DFT results

Q: What does a mean-field microkinetic model on optB88-vdW//rev-vdW-DF2 (worse than guessing on published processes) give for thermal ALD of Ir on Ir(111) from Ir(CH2CHCH2)3, then O2, then CH3OH (doses: 10 Pa for 2 s then 100 Pa for 10 s then 100 Pa for 10 s, with 5 s purges) (remark: this model missed its lab check; the precursor already loosens a ligand as it lands; the model has no sink for the precursor's carbon, so any that stays limits growth; unlimited, CVD-like growth from an endless supply of gas, with solid C favoured)?
A: The net Ir growth per cycle (300 °C) is 0.41 atoms/nm².